First-principles data

We ran GGA-PBEsol on a 3-atom W cluster on TiN(111), with a full layer of O in the places of the next N, and H on one O in three (unreacted with the surface) (remark: the same calculation in r2SCAN+rVV10 missed its lab check; rests on an intact structure that is metastable against reacting with the surface; the program warned about an electronic state; an idealized termination; the flat form isn't level) and found that its energy of the heaped or upright form less the flat-lying form is 0.01 eV.